We ran DFT-r2SCAN on an O vacancy with 2 N in place of 2 O beside it near the interface of monoclinic HfO2(001) on amorphous SiO2 (0.7 Å into the monoclinic HfO2 from interface 1) (remark: one site in one model; a metastable level in HSE06; involves a charge at which two N have bonded as N2 or its anion; the defect moves or rebonds away from this site; a nearby site is lower; a lower state of another sort isn't counted; the same calculation in HSE06 missed its lab check) and found that its Et − EV (+4/+3, m-HfO2) is 0.63 eV.